DFT results

We ran DFT (PBEsol) on ordered Rb₀.₅K₀.₅AlH₄ (Cmmm) and found that its CBM effective mass is 0.39 mₑ.
We ran DFT (PBE) on a sheet of BiVBr6 (+2% uniaxial strain along a shortest lattice vector) and found that its ionization potential (IP) is 5.81 eV.
We ran SevenNet-0 (machine-learned potential) on wurtzite magnesium oxide (P6₃mc) (at the lattice parameters of ZnO) and found that its bulk modulus B is 105 GPa. When unstrained MgO (phase not stated) is measured, the bulk modulus is 160 GPa (single crystal, adiabatic, Birch-Murnaghan fit, shock-wave Hugoniot).
We ran DFT (PBEsol) on zinc-blende SnC (F-43m) and found that its Hill-averaged shear modulus GH is 88.24 GPa, its Young's modulus (Voigt–Reuss–Hill average) is 217.4 GPa, its C11 is 210.3 GPa, its C12 is 97.38 GPa and its C44 is 119.1 GPa.